Relaxed structures from a DFT study of the ligand transfer F* + AlCl2(CH3) → Cl* + AlFCl(CH3), which hands Cl to a top Hf atom (originally bonded to 6 F) on HfF4(100)

They can include metastable forms and reference structures, such as a clean host or a free molecule. Learned potentials proposed many of the starting structures, and made any amorphous part.

A slab (AlCCl2F128H3Hf32), relaxed in r2SCAN+rVV10 with the first 54 atoms held:
167
Lattice="12.5099 0 0 -3.1301 12.1119 0 0 0 30" pbc="T T F"
F 6.862 3.337 6
F -0.847 4.198 6.009
F -0.958 9.393 6
F 3.844 10.254 6.009
F 12.185 1.041 6.611
F 3.534 3.062 6.595
F 4.365 7.097 6.611
F 8.224 9.118 6.595
F 9.27 5.714 6.898
F 1.45 11.769 6.898
F 7.005 0.626 7.086
F -0.815 6.682 7.086
F 9.272 3.13 7.294
F 1.452 9.186 7.294
Hf 7.364 2.529 7.61
Hf 10.753 4.718 7.566
Hf -0.456 8.585 7.61
Hf 2.933 10.774 7.566
F 1.586 2.205 8.095
F 6.276 8.261 8.095
F 4.196 5.037 8.199
F 8.885 11.093 8.199
F 5.468 2.561 8.308
F 10.158 8.617 8.308
F 11.482 2.902 8.389
F 3.661 8.958 8.389
Hf -0.117 1.059 8.47
Hf 3.429 3.119 8.461
Hf 4.573 7.115 8.47
Hf 8.118 9.175 8.461
F 7.421 4.031 8.985
F -0.319 5.206 9.028
F -0.399 10.087 8.985
F 4.371 11.262 9.028
F 1.973 4.347 9.243
F 6.662 10.404 9.243
F 10.512 0.708 9.254
F 3.602 1.217 9.28
F 8.157 1.512 9.276
F 6.129 6.044 9.302
F 2.691 6.764 9.254
F 8.292 7.274 9.28
F 0.337 7.568 9.277
F -1.691 12.1 9.302
F 9.638 5.04 9.384
F 1.818 11.096 9.384
F 0.243 1.979 10.409
F 4.248 3.604 10.396
Hf 7.881 5.522 10.368
Hf 1.084 5.927 10.354
F 4.932 8.034 10.409
F 8.938 9.661 10.396
Hf 0.06 11.578 10.368
Hf 5.774 11.983 10.354
F 7.159 0.309 11.415
F 6.285 4.6 11.423
F 2.772 5.399 11.43
F -0.671 6.373 11.399
F 5.302 10.258 11.45
F -1.534 10.652 11.411
F 7.469 11.454 11.408
F 4.666 0.403 11.497
F 2.285 0.915 11.52
F 9.438 1.511 11.521
F 8.671 3.915 11.458
F 0.601 4.207 11.458
F 9.351 6.442 11.508
F 6.974 6.974 11.528
F 1.617 7.568 11.511
F 0.844 9.969 11.454
F 0 0.392 12.34
Hf 0.912 2.275 12.335
F 2.781 3.078 12.338
Hf 4.383 4.427 12.319
Hf 5.603 8.325 12.334
Hf 9.073 10.484 12.305
F 4.682 6.446 12.354
F 7.472 9.136 12.37
F 11.423 2.574 12.728
F 3.604 8.634 12.696
F 9.859 8.628 12.735
F 5.166 2.58 12.752
Hf 5.959 0.713 13.108
F 7.55 2.071 13.101
Hf 9.425 2.874 13.128
F 10.345 4.757 13.095
Hf 10.659 6.769 13.109
F -0.264 8.13 13.095
Hf 1.615 8.924 13.12
F 2.515 10.811 13.056
F 5.679 4.79 13.949
F -0.175 5.794 13.894
F 5.57 9.673 13.923
F -2.131 10.82 13.915
F 4.457 11.83 13.948
F 4.028 0.528 13.98
F 9.72 0.977 14.02
F 1.62 1.215 14.016
F 0.917 3.601 13.955
F 8.079 4.219 13.979
F 3.171 4.83 14.006
F 8.71 6.599 13.99
F 1.944 7.038 14.006
F 0.263 10.254 13.983
F 7.858 10.983 13.952
F 6.27 7.279 14.058
F 6.089 1.437 15.04
F -1.714 7.459 15.043
F 2.343 9.273 15.038
F 10.129 3.186 15.056
Hf 1.433 5.286 15.084
Hf 7.169 5.705 15.097
Hf 6.11 11.316 15.064
Hf -0.661 11.734 15.062
F 7.045 9.725 15.974
F 6.782 3.881 16.141
F -0.249 4.481 16.099
F -1.092 9.966 16.144
F -2.402 12.106 16.141
F 8.335 0.754 16.165
F 8.909 5.212 16.194
F 0.529 6.841 16.175
F 4.531 10.445 16.184
F 1.073 11.285 16.184
F 2.08 3.675 16.267
F 5.437 5.939 16.308
F 2.87 6.032 16.326
F 10.613 0 16.431
F 2.864 1.199 16.362
F 7.549 7.222 16.4
Hf 6.911 2.004 16.965
F 4.874 2.437 17.036
Hf 10.446 4.123 16.981
Hf -0.941 8.068 16.985
F 9.56 8.476 17.032
Hf 2.621 10.178 16.986
F 11.505 2.293 17.089
F 3.483 8.313 17.191
F 6.195 0.084 17.32
F 8.797 2.885 17.287
F 0.918 9.013 17.263
F 10.885 6.138 17.379
Hf 12.03 0.464 17.803
Hf 3 2.624 17.85
Hf 7.647 8.862 17.823
Hf 4.269 6.538 17.88
F 5.776 7.957 17.929
F 3.914 4.465 18.039
F 9.037 10.599 18.106
F 1.26 1.383 18.27
F 6.603 10.326 18.503
F 6.8 2.216 18.822
F 10.59 4.002 18.84
F -1.018 8.301 18.841
F 2.685 10.158 18.86
F 1.706 3.746 19.044
F 3.69 1.726 19.345
Cl 2.132 6.744 19.263
F 8.165 7.928 19.368
F 11.223 0.768 19.46
F 5.122 6.126 19.507
Al 1.825 4.823 20.492
H 4.252 4.125 20.919
Cl -0.105 5.053 21.248
C 3.362 4.314 21.521
H 3.149 3.407 22.094
H 3.621 5.096 22.238

A slab (AlCCl2F128H3Hf32), relaxed in r2SCAN+rVV10 with the first 54 atoms held:
167
Lattice="12.5099 0 0 -3.1301 12.1119 0 0 0 30" pbc="T T F"
F 6.862 3.337 6
F -0.847 4.198 6.009
F -0.958 9.393 6
F 3.844 10.254 6.009
F 12.185 1.041 6.611
F 3.534 3.062 6.595
F 4.365 7.097 6.611
F 8.224 9.118 6.595
F 9.27 5.714 6.898
F 1.45 11.769 6.898
F 7.005 0.626 7.086
F -0.815 6.682 7.086
F 9.272 3.13 7.294
F 1.452 9.186 7.294
Hf 7.364 2.529 7.61
Hf 10.753 4.718 7.566
Hf -0.456 8.585 7.61
Hf 2.933 10.774 7.566
F 1.586 2.205 8.095
F 6.276 8.261 8.095
F 4.196 5.037 8.199
F 8.885 11.093 8.199
F 5.468 2.561 8.308
F 10.158 8.617 8.308
F 11.482 2.902 8.389
F 3.661 8.958 8.389
Hf -0.117 1.059 8.47
Hf 3.429 3.119 8.461
Hf 4.573 7.115 8.47
Hf 8.118 9.175 8.461
F 7.421 4.031 8.985
F -0.319 5.206 9.028
F -0.399 10.087 8.985
F 4.371 11.262 9.028
F 1.973 4.347 9.243
F 6.662 10.404 9.243
F 10.512 0.708 9.254
F 3.602 1.217 9.28
F 8.157 1.512 9.276
F 6.129 6.044 9.302
F 2.691 6.764 9.254
F 8.292 7.274 9.28
F 0.337 7.568 9.277
F -1.691 12.1 9.302
F 9.638 5.04 9.384
F 1.818 11.096 9.384
F 0.243 1.979 10.409
F 4.248 3.604 10.396
Hf 7.881 5.522 10.368
Hf 1.084 5.927 10.354
F 4.932 8.034 10.409
F 8.938 9.661 10.396
Hf 0.06 11.578 10.368
Hf 5.774 11.983 10.354
F 7.17 0.332 11.437
F 6.29 4.598 11.412
F 2.791 5.403 11.403
F -0.679 6.358 11.397
F 0.805 9.948 11.44
F -1.544 10.655 11.394
F 7.469 11.464 11.411
F 4.663 0.422 11.484
F 2.286 0.923 11.517
F 9.423 1.518 11.528
F 8.671 3.917 11.481
F 0.616 4.204 11.452
F 9.35 6.427 11.541
F 6.985 6.987 11.502
F 1.621 7.55 11.533
F 5.297 10.265 11.455
F 0 0.392 12.346
Hf 0.916 2.271 12.341
Hf 4.389 4.428 12.315
F 4.707 6.446 12.349
Hf 5.612 8.325 12.329
Hf 9.076 10.484 12.302
F 2.791 3.085 12.377
F 7.468 9.151 12.351
F 11.416 2.564 12.729
F 3.61 8.616 12.681
F 5.172 2.571 12.757
F 9.839 8.621 12.761
F 2.512 10.809 12.918
F -0.281 8.149 13.045
Hf 5.945 0.703 13.122
Hf 9.424 2.867 13.145
F 10.36 4.751 13.139
Hf 10.675 6.77 13.125
Hf 1.62 8.933 13.093
F 7.548 2.049 13.189
F 0.898 3.606 13.931
F 5.695 4.766 13.926
F 3.149 4.965 13.946
F -0.141 5.813 13.873
F 5.582 9.658 13.94
F -2.079 10.815 13.871
F 4.006 0.461 13.962
F 9.705 0.938 14.004
F 1.624 1.209 14.024
F 8.084 4.227 13.994
F 6.364 7.274 14.005
F 7.881 10.966 13.969
F 4.4 11.779 14.004
F 8.778 6.603 14.069
F 1.907 7.173 14.142
F 0.331 10.183 14.088
F 2.611 9.478 14.939
F 6.005 1.378 15.096
F 10.114 3.136 15.081
Hf 1.44 5.255 15.104
Hf 7.169 5.698 15.111
F -1.643 7.523 15.099
Hf 6.119 11.311 15.072
Hf -0.684 11.713 15.096
F 7.078 9.717 15.998
F 2.28 3.641 16.052
F -0.251 4.385 16.085
F 5.327 6.083 16.053
F -1.174 9.921 16.102
F -2.47 12.095 16.101
F 8.259 0.759 16.153
F 6.724 3.906 16.18
F 8.924 5.198 16.21
F 0.453 6.702 16.178
F 1.089 11.288 16.21
F 4.615 10.425 16.262
F 10.555 0.02 16.445
F 2.817 1.156 16.399
F 2.813 6.045 16.43
F 7.516 7.195 16.465
F 0.977 8.923 16.769
Hf 2.66 10.125 16.85
Hf 6.844 1.997 17.005
Hf 10.444 4.089 17.017
Hf -0.904 8.027 17.015
F 11.483 2.257 17.186
F 4.851 2.43 17.187
F 3.501 8.315 17.183
F 8.751 2.892 17.285
F 9.613 8.314 17.265
F 10.89 6.123 17.44
F 3.08 12.041 17.443
Hf 12.009 0.41 17.831
Hf 4.353 6.402 17.842
Hf 2.797 2.625 17.9
Hf 7.592 8.828 17.87
F 8.937 10.529 18.011
F 5.731 7.942 18.057
F 3.645 4.486 18.189
F 1.301 1.044 18.379
F 1.229 3.574 18.453
F 6.528 10.294 18.518
F 5.854 5.523 18.607
F 0.382 7.352 18.643
F 2.115 9.773 18.835
F 6.887 2.015 18.872
F 10.513 4.021 18.885
Cl -0.875 9.706 19.008
F 11.177 0.635 19.49
F 3.526 1.966 19.505
F 8.128 8.055 19.502
Al 1.068 8.583 19.722
Cl 3.085 7.047 19.849
C 0.954 8.675 21.635
H 0.54 7.739 22.022
H 0.301 9.484 21.965
H 1.933 8.809 22.098

A slab (AlCCl2F128H3Hf32), relaxed in r2SCAN+rVV10 with the first 54 atoms held:
167
Lattice="12.5099 0 0 -3.1301 12.1119 0 0 0 30" pbc="T T F"
F 6.862 3.337 6
F -0.847 4.198 6.009
F -0.958 9.393 6
F 3.844 10.254 6.009
F 12.185 1.041 6.611
F 3.534 3.062 6.595
F 4.365 7.097 6.611
F 8.224 9.118 6.595
F 9.27 5.714 6.898
F 1.45 11.769 6.898
F 7.005 0.626 7.086
F -0.815 6.682 7.086
F 9.272 3.13 7.294
F 1.452 9.186 7.294
Hf 7.364 2.529 7.61
Hf 10.753 4.718 7.566
Hf -0.456 8.585 7.61
Hf 2.933 10.774 7.566
F 1.586 2.205 8.095
F 6.276 8.261 8.095
F 4.196 5.037 8.199
F 8.885 11.093 8.199
F 5.468 2.561 8.308
F 10.158 8.617 8.308
F 11.482 2.902 8.389
F 3.661 8.958 8.389
Hf -0.117 1.059 8.47
Hf 3.429 3.119 8.461
Hf 4.573 7.115 8.47
Hf 8.118 9.175 8.461
F 7.421 4.031 8.985
F -0.319 5.206 9.028
F -0.399 10.087 8.985
F 4.371 11.262 9.028
F 1.973 4.347 9.243
F 6.662 10.404 9.243
F 10.512 0.708 9.254
F 3.602 1.217 9.28
F 8.157 1.512 9.276
F 6.129 6.044 9.302
F 2.691 6.764 9.254
F 8.292 7.274 9.28
F 0.337 7.568 9.277
F -1.691 12.1 9.302
F 9.638 5.04 9.384
F 1.818 11.096 9.384
F 0.243 1.979 10.409
F 4.248 3.604 10.396
Hf 7.881 5.522 10.368
Hf 1.084 5.927 10.354
F 4.932 8.034 10.409
F 8.938 9.661 10.396
Hf 0.06 11.578 10.368
Hf 5.774 11.983 10.354
F 7.157 0.312 11.418
F 6.29 4.601 11.422
F 2.784 5.402 11.403
F -0.67 6.359 11.405
F -1.537 10.653 11.41
F 7.467 11.456 11.415
F 4.667 0.401 11.498
F 2.287 0.917 11.521
F 9.432 1.51 11.523
F 8.665 3.913 11.463
F 0.612 4.204 11.451
F 9.352 6.444 11.507
F 6.979 6.979 11.526
F 1.619 7.569 11.516
F 0.838 9.977 11.47
F 5.3 10.258 11.453
F 0.002 0.388 12.345
Hf 0.915 2.272 12.333
Hf 4.386 4.429 12.309
F 4.694 6.448 12.34
Hf 5.603 8.327 12.336
Hf 9.074 10.483 12.309
F 2.786 3.079 12.353
F 7.469 9.14 12.37
F 5.17 2.579 12.748
F 11.421 2.572 12.709
F 3.603 8.634 12.705
F 9.848 8.625 12.738
Hf 5.955 0.712 13.114
F 7.553 2.065 13.12
Hf 9.429 2.87 13.13
F 10.339 4.754 13.084
Hf 10.657 6.768 13.109
F -0.273 8.132 13.067
Hf 1.611 8.924 13.129
F 2.504 10.813 13.072
F 0.901 3.614 13.926
F 3.164 4.924 13.932
F -0.201 5.791 13.924
F 5.582 9.669 13.937
F -2.114 10.811 13.916
F 4.465 11.826 13.937
F 4.001 0.509 13.974
F 9.736 0.976 14.023
F 1.603 1.219 14.03
F 8.081 4.206 14
F 5.678 4.783 13.951
F 8.714 6.587 14.001
F 1.907 7.059 14.024
F 7.87 10.971 13.973
F 6.273 7.269 14.058
F 0.269 10.213 14.053
F 6.053 1.423 15.046
F 10.172 3.191 15.046
F -1.71 7.506 15.036
F 2.397 9.273 15.048
Hf 1.445 5.266 15.073
Hf 7.161 5.692 15.099
Hf 6.115 11.325 15.071
Hf -0.675 11.74 15.085
F 2.371 3.682 16.012
F 7.028 9.729 16.029
F 8.298 0.778 16.136
F -0.169 4.419 16.123
F -2.454 12.083 16.137
F 6.76 3.904 16.164
F 8.912 5.204 16.198
F 0.529 6.815 16.177
F -1.087 9.987 16.213
F 4.536 10.476 16.184
F 1.087 11.292 16.194
F 5.398 5.958 16.312
F 2.872 6.096 16.326
F 2.815 1.171 16.407
F 7.548 7.231 16.385
F 10.569 0.008 16.47
Hf 6.874 2.017 16.979
Hf 10.472 4.108 16.979
Hf -0.916 8.056 16.972
Hf 2.636 10.193 16.971
F 11.523 2.276 17.128
F 4.863 2.457 17.09
F 9.587 8.458 17.094
F 3.636 8.347 17.193
F 0.968 8.982 17.233
F 8.799 2.892 17.256
F 10.901 6.119 17.326
F 6.192 0.082 17.354
Hf 12.021 0.448 17.836
Hf 2.878 2.676 17.858
Hf 4.173 6.526 17.87
Hf 7.634 8.784 17.85
F 3.942 4.535 18.148
F 5.89 7.583 18.147
F 8.89 10.566 18.128
F 1.286 1.199 18.373
F 1.413 3.783 18.372
F 6.421 10.088 18.549
F 6.853 2.211 18.84
F 10.555 4.033 18.845
F 2.284 6.704 18.782
F -0.902 8.188 18.847
F 2.703 10.107 18.846
F 11.109 0.724 19.444
F 8.262 7.944 19.413
F 3.601 2.03 19.465
Cl 4.541 6.524 20.378
Al 2.24 6.708 20.596
H 0.809 8.764 20.802
H 2.466 9.16 21.243
Cl 1.561 4.859 21.29
C 1.694 8.394 21.326
H 1.429 8.284 22.379

A slab (ClF127Hf32), relaxed in r2SCAN+rVV10 with the first 54 atoms held:
160
Lattice="12.5099 0 0 -3.1301 12.1119 0 0 0 30" pbc="T T F"
F 6.862 3.337 6
F -0.847 4.198 6.009
F -0.958 9.393 6
F 3.844 10.254 6.009
F 12.185 1.041 6.611
F 3.534 3.062 6.595
F 4.365 7.097 6.611
F 8.224 9.118 6.595
F 9.27 5.714 6.898
F 1.45 11.769 6.898
F 7.005 0.626 7.086
F -0.815 6.682 7.086
F 9.272 3.13 7.294
F 1.452 9.186 7.294
Hf 7.364 2.529 7.61
Hf 10.753 4.718 7.566
Hf -0.456 8.585 7.61
Hf 2.933 10.774 7.566
F 1.586 2.205 8.095
F 6.276 8.261 8.095
F 4.196 5.037 8.199
F 8.885 11.093 8.199
F 5.468 2.561 8.308
F 10.158 8.617 8.308
F 11.482 2.902 8.389
F 3.661 8.958 8.389
Hf -0.117 1.059 8.47
Hf 3.429 3.119 8.461
Hf 4.573 7.115 8.47
Hf 8.118 9.175 8.461
F 7.421 4.031 8.985
F -0.319 5.206 9.028
F -0.399 10.087 8.985
F 4.371 11.262 9.028
F 1.973 4.347 9.243
F 6.662 10.404 9.243
F 10.512 0.708 9.254
F 3.602 1.217 9.28
F 8.157 1.512 9.276
F 6.129 6.044 9.302
F 2.691 6.764 9.254
F 8.292 7.274 9.28
F 0.337 7.568 9.277
F -1.691 12.1 9.302
F 9.638 5.04 9.384
F 1.818 11.096 9.384
F 0.243 1.979 10.409
F 4.248 3.604 10.396
Hf 7.881 5.522 10.368
Hf 1.084 5.927 10.354
F 4.932 8.034 10.409
F 8.938 9.661 10.396
Hf 0.06 11.578 10.368
Hf 5.774 11.983 10.354
F 7.154 0.31 11.407
F 6.285 4.601 11.413
F 2.78 5.4 11.414
F -0.667 6.363 11.408
F -1.535 10.657 11.411
F 7.469 11.456 11.416
F 4.663 0.395 11.5
F 2.288 0.924 11.52
F 9.437 1.511 11.52
F 8.661 3.916 11.468
F 0.612 4.204 11.455
F 9.353 6.448 11.503
F 6.979 6.98 11.52
F 1.618 7.565 11.521
F 0.838 9.971 11.466
F 5.3 10.26 11.455
F 0.001 0.392 12.347
Hf 0.915 2.272 12.334
Hf 4.385 4.428 12.311
F 4.692 6.447 12.345
Hf 5.605 8.328 12.334
Hf 9.076 10.484 12.31
F 2.784 3.084 12.369
F 7.473 9.141 12.366
F 5.169 2.573 12.733
F 11.424 2.577 12.708
F 3.605 8.63 12.708
F 9.856 8.628 12.734
Hf 5.962 0.711 13.107
F 7.555 2.066 13.098
Hf 9.431 2.869 13.131
F 10.331 4.756 13.079
Hf 10.651 6.768 13.109
F -0.267 8.124 13.093
Hf 1.612 8.924 13.129
F 2.512 10.811 13.067
F 0.898 3.609 13.939
F 5.696 4.765 13.925
F -0.208 5.777 13.922
F 5.59 9.665 13.94
F -2.115 10.818 13.919
F 4.479 11.829 13.923
F 4.015 0.52 13.985
F 9.742 0.982 14.024
F 1.604 1.218 14.035
F 8.085 4.183 14.024
F 3.175 4.916 13.972
F 8.705 6.58 13.99
F 1.918 7.046 14.033
F 6.291 7.274 14.035
F 0.271 10.233 14.03
F 7.872 10.967 13.974
F 6.078 1.435 15.031
F 10.188 3.203 15.047
F -1.74 7.494 15.035
F 2.383 9.269 15.04
Hf 1.428 5.267 15.074
Hf 7.154 5.691 15.089
Hf 6.12 11.324 15.072
Hf -0.664 11.744 15.088
F 8.309 0.782 16.134
F 2.33 3.683 16.056
F 0.486 6.827 16.145
F 7.029 9.741 16.057
F 6.745 3.926 16.189
F -0.168 4.428 16.158
F 8.906 5.223 16.199
F 5.375 6.01 16.176
F -1.073 9.979 16.192
F 4.533 10.49 16.163
F 1.089 11.28 16.199
F -2.441 12.057 16.165
F 2.811 1.17 16.414
F 7.506 7.229 16.413
F 10.578 0.029 16.455
F 2.762 6.085 16.452
Hf 6.879 2.015 16.97
F 4.866 2.426 17.046
Hf 10.459 4.122 16.981
Hf -0.937 8.069 16.974
Hf 2.646 10.177 16.974
F 11.511 2.287 17.134
F 3.702 8.341 17.114
F 9.561 8.488 17.067
F 8.795 2.902 17.249
F 0.981 8.955 17.236
F 6.2 0.078 17.342
F 10.884 6.134 17.348
Hf 12.017 0.459 17.831
Hf 4.19 6.519 17.837
Hf 2.928 2.687 17.872
Hf 7.613 8.744 17.875
F 4.104 4.515 18.116
F 8.784 10.574 18.148
F 5.946 7.343 18.344
F 1.26 1.283 18.357
F 1.596 3.873 18.545
F 6.281 9.935 18.541
F 6.84 2.218 18.829
F 10.546 4.036 18.847
F -0.962 8.27 18.835
F 2.725 10.094 18.841
F 11.1 0.74 19.437
F 3.665 1.947 19.432
F 8.327 7.992 19.44
Cl 3.068 6.869 19.818

A slab (AlCCl2F128H3Hf32), relaxed in r2SCAN+rVV10 with the first 54 atoms held:
167
Lattice="12.5099 0 0 -3.1301 12.1119 0 0 0 30" pbc="T T F"
F 6.862 3.337 6
F -0.847 4.198 6.009
F -0.958 9.393 6
F 3.844 10.254 6.009
F 12.185 1.041 6.611
F 3.534 3.062 6.595
F 4.365 7.097 6.611
F 8.224 9.118 6.595
F 9.27 5.714 6.898
F 1.45 11.769 6.898
F 7.005 0.626 7.086
F -0.815 6.682 7.086
F 9.272 3.13 7.294
F 1.452 9.186 7.294
Hf 7.364 2.529 7.61
Hf 10.753 4.718 7.566
Hf -0.456 8.585 7.61
Hf 2.933 10.774 7.566
F 1.586 2.205 8.095
F 6.276 8.261 8.095
F 4.196 5.037 8.199
F 8.885 11.093 8.199
F 5.468 2.561 8.308
F 10.158 8.617 8.308
F 11.482 2.902 8.389
F 3.661 8.958 8.389
Hf -0.117 1.059 8.47
Hf 3.429 3.119 8.461
Hf 4.573 7.115 8.47
Hf 8.118 9.175 8.461
F 7.421 4.031 8.985
F -0.319 5.206 9.028
F -0.399 10.087 8.985
F 4.371 11.262 9.028
F 1.973 4.347 9.243
F 6.662 10.404 9.243
F 10.512 0.708 9.254
F 3.602 1.217 9.28
F 8.157 1.512 9.276
F 6.129 6.044 9.302
F 2.691 6.764 9.254
F 8.292 7.274 9.28
F 0.337 7.568 9.277
F -1.691 12.1 9.302
F 9.638 5.04 9.384
F 1.818 11.096 9.384
F 0.243 1.979 10.409
F 4.248 3.604 10.396
Hf 7.881 5.522 10.368
Hf 1.084 5.927 10.354
F 4.932 8.034 10.409
F 8.938 9.661 10.396
Hf 0.06 11.578 10.368
Hf 5.774 11.983 10.354
F 7.156 0.292 11.414
F 6.281 4.604 11.418
F 2.774 5.402 11.429
F -0.666 6.374 11.406
F 0.853 9.966 11.449
F 5.307 10.255 11.449
F -1.532 10.653 11.414
F 7.473 11.455 11.401
F 4.663 0.393 11.508
F 2.287 0.921 11.52
F 9.443 1.505 11.525
F 8.661 3.918 11.467
F 0.601 4.208 11.455
F 9.353 6.452 11.498
F 6.976 6.977 11.524
F 1.614 7.569 11.513
F 0.002 0.395 12.338
Hf 0.912 2.28 12.335
F 2.779 3.084 12.346
Hf 4.383 4.428 12.32
Hf 5.604 8.324 12.334
Hf 9.07 10.487 12.306
F 4.684 6.448 12.362
F 7.472 9.137 12.377
F 5.162 2.577 12.74
F 11.423 2.57 12.721
F 3.6 8.632 12.7
F 9.859 8.631 12.74
Hf 5.964 0.717 13.108
F 7.55 2.069 13.06
Hf 9.43 2.87 13.133
F 10.335 4.757 13.07
Hf 10.654 6.767 13.106
F -0.263 8.127 13.11
Hf 1.613 8.925 13.121
F 2.519 10.81 13.08
F 0.906 3.616 13.949
F 5.699 4.774 13.935
F -0.2 5.786 13.92
F 5.556 9.673 13.92
F 0.257 10.282 13.943
F -2.148 10.831 13.918
F 7.835 11.003 13.94
F 4.047 0.547 14.007
F 1.624 1.223 14.019
F 8.084 4.169 14.033
F 3.18 4.846 14.011
F 8.701 6.572 13.977
F 1.938 7.027 13.996
F 4.453 11.836 13.966
F 9.697 0.997 14.056
F 6.289 7.281 14.051
F 6.123 1.486 15.026
F 10.198 3.217 15.041
F -1.733 7.455 15.036
Hf 1.432 5.299 15.09
Hf 7.169 5.695 15.099
F 2.303 9.24 15.064
Hf 6.098 11.303 15.076
Hf -0.658 11.737 15.054
F 7.045 9.706 15.946
F -1.087 9.952 16.09
F 8.335 0.708 16.208
F 2.123 3.657 16.194
F 6.74 3.917 16.209
F -0.207 4.489 16.168
F 8.92 5.21 16.18
F 5.38 5.994 16.202
F 0.509 6.86 16.173
F 4.507 10.388 16.189
F 1.059 11.257 16.186
F -2.388 12.102 16.156
F 2.864 1.179 16.38
F 2.835 6.05 16.371
F 7.528 7.175 16.439
F 7.498 12.095 16.424
F 9.507 8.506 16.919
Hf 6.919 1.996 16.969
Hf 10.453 4.134 16.979
Hf -0.983 8.087 16.979
Hf 2.595 10.158 17.015
F 11.483 2.288 17.096
F 4.881 2.352 17.077
F 8.801 2.882 17.224
F 6.19 0.067 17.283
F 3.391 8.278 17.344
F 0.88 9.002 17.319
F 10.855 6.163 17.39
Hf 12.034 0.466 17.803
Hf 2.994 2.649 17.822
F 5.734 8.041 17.841
Hf 7.65 8.878 17.803
F 3.983 4.445 17.914
Hf 4.333 6.519 17.852
F 9.051 10.6 18.103
F 1.24 1.453 18.265
F 6.618 10.359 18.476
F 6.857 2.156 18.831
F 10.529 3.984 18.841
F -1.216 8.534 18.782
F 1.709 3.934 18.874
F 2.625 10.226 18.889
F 2.682 6.4 19.089
F 8.175 7.952 19.348
F 3.616 1.901 19.427
F 11.251 0.758 19.474
Cl 5.656 5.902 19.693
Al 1.803 5.223 20.134
Cl -0.105 6.066 20.254
H 3.714 4.011 21.299
C 2.85 4.6 21.613
H 3.225 5.43 22.215
H 2.245 3.972 22.272
